formula, space group, case, theory, remark, result, measured
Nb2Ru2TaW, No. 99, "Bi_Ta defect, 1 of 4 replaced", SCAN, doubtful: it includes the strain energy of another functional's geometry, substitution energy 2.98 eV, -
NbC (niobium carbide), No. 194, "(11-20)-oriented surface, 4.7-Å-thick slab", MEAM (force field), -, surface energy 2.71 J/m2, NbC (Fm-3m): mean surface energy 2.35 J/m²
alpha-quartz silica, -, "(0001)-oriented surface, 5.5-Å-thick slab", rigid-ion Morse (force field), -, surface energy 2.65 J/m2, "SiO2 (quartz, P3121): mean surface energy 0.78 J/m² (powder)"
CoGeIrSi, No. 4, "neutral V_Si defect, 32-atom supercell, referenced to the pure elements", DFT (r2SCAN), doubtful: it includes the strain energy of another functional's geometry, formation energy 0.48 eV, -
HfSTe, No. 156, "As_S defect, 1 of 9 replaced", optB88-vdW, -, substitution energy 1.92 eV, -
N5Nb4Ta, No. 87, -, DFT (PBEsol), -, lattice constant a 6.961 Å; lattice constant c 4.354 Å; density 9.801 g/cm³; mean distance to the nearest neighbour 2.147 Å; shortest distance between two atoms 2.127 Å, -
HfSnGe4Si2O16, C2/m, -, DFT (PBEsol), -, volume 9.7 Å³/atom, -
In4Al2As5Sb, Cm, "neutral As vacancy (site 4 of 5), 36-atom cell", DFT (r2SCAN), doubtful, net spin moment of the cell 0.492 μB; largest spin moment on one atom 0.055 μB, -